the relaxation of a second structure type (r2SCAN) predicts that 3R-copper indium oxide has a DFT bandgap difference (chalcopyrite minus original structure) of -0.68 eV and a volume change on transformation to the chalcopyrite structure of 1.1 %.
the relaxation of a second structure type (r2SCAN) gives NaInO2 (R-3m) a DFT bandgap difference (chalcopyrite minus original structure) of -0.76 eV and a volume change on transformation to the chalcopyrite structure of 24.8 %.
the relaxation of a second structure type (r2SCAN) predicts that ScTiN2 (R-3m, no. 166) has a DFT bandgap difference (chalcopyrite minus original structure) of 0.00 eV and a volume change on transformation to the chalcopyrite structure of 27.5 %.
the relaxation of a second structure type (r2SCAN) predicts that LaAgO2 (R-3m, no. 166) has a DFT bandgap difference (chalcopyrite minus original structure) of -2.10 eV and a volume change on transformation to the chalcopyrite structure of -3.6 %.